DFT results

* K4MnCl6 (Im-3m), neutral Cl vacancy, 44-atom cell: r²SCAN largest shift of a host atom 0.061 Å
* C2Hf5N4V (#156), neutral N antisite on the C site (next to 3 Hf and 3 V), periodic cell with 48 atoms: r²SCAN (remark: doubtful: the cells may differ in a second way, such as a distortion that only some of them made, so their differences needn't come from the stated change) largest shift of a host atom 0.147 Å
* S8Ti2VZr (#2), neutral Ti interstitial, periodic cell with 36 atoms: r²SCAN largest shift of a host atom 2.567 Å
* CuGe2P3 (#44), neutral P interstitial, periodic cell with 30 atoms: r²SCAN largest shift of a host atom 0.802 Å
* YPd6Cu6 (C2/m), neutral B interstitial, 26-atom cell: r²SCAN largest shift of a host atom 0.379 Å
* CuO8P2Sr2 (#12), neutral O interstitial, periodic cell with 26 atoms: r²SCAN (remark: not the ground state) largest shift of a host atom 1.152 Å
* filled skutterudite Fe4NdP12, neutral interstitial C, periodic cell with 34 atoms: GGA-PBEsol largest shift of a host atom 0.170 Å
* PPd6Sn2 (#157), neutral interstitial C, periodic cell with 27 atoms: r²SCAN largest shift of a host atom 0.816 Å
* ScNiNO (Pmmm), neutral H interstitial, 32-atom cell: GGA-PBEsol largest shift of a host atom 0.254 Å
* NbO10Ta2V (#38), neutral vanadium interstitial, periodic cell with 28 atoms: HSE largest shift of a host atom 0.699 Å
* ordered Sn0.4Ge0.6 (#12), neutral interstitial Li, periodic cell with 30 atoms: GGA-PBEsol largest shift of a host atom 0.122 Å
* Mg4In4Sn (I4/mmm), neutral Sn interstitial, 27-atom cell: r²SCAN largest shift of a host atom 0.582 Å
* ScFeSi (P4/nmm), neutral Sc interstitial, 24-atom cell: r²SCAN largest shift of a host atom 0.311 Å
* Ca6Ag16N (Im-3m), neutral Ca interstitial, 46-atom cell: r²SCAN (remark: doubtful: the result may have an error that comes from the set-up or the analysis) largest shift of a host atom 2.289 Å
* Hf2SnS5Te (P3m1), neutral Te interstitial, 36-atom cell: r2SCAN+D3(BJ) largest shift of a host atom 1.305 Å
* MgLa14Bi (P4/mmm), neutral La interstitial, 32-atom cell: r²SCAN (remark: doubtful: the result may have an error that comes from the set-up or the analysis) largest shift of a host atom 2.493 Å